Computed values

| Compound | Case | Functional | Remark | O 1s BE shift (initial state only) vs. mean O BE of the defect-free film [eV] | Change in the atom's initial-state O 1s binding energy on introducing the defect [eV] |
|---|---|---|---|---|---|
| amorphous Ga-Zn-O with Ga:Zn = 1:5 | O atom (bonded to 1 Ga and 2 Zn; 2.69 Å from the defect) at an O vacancy (charge 0; the missing O was bonded to 2 Ga and 1 Zn; nearest metals Ga at 1.3 Å, Ga at 1.5 Å, Zn at 2.6 Å, Zn at 3.1 Å and Zn at 3.1 Å) | r²SCAN | not checked against measurements; a learned potential made the glass; with the core hole its sign may differ | 0.16 | 0.29 |